Simulation summary

CsAuAsSe₃ in C2/m, No. 12 by r2SCAN+rVV10 => first-step gravimetric O₂ capacity 1.9 %